Simulation summary

| compound | space group | case | method | result |
|---|---|---|---|---|
| Bi2 Te3 | - | freestanding sheet, biaxially strained in plane by +2% | PBE | energy relative to the unstrained cell 5.314 meV/atom; mean in-plane stress, positive in tension 1.251 N/m |
| Ag2 I6 Li1 Sc1 | Fm-3m | under 6 GPa | PBE | lattice constant a 10.67 Å; density 5.622 g/cm³; mean distance to the nearest neighbour 2.856 Å; mean distance from the I site to its 2 nearest neighbours 2.668 Å |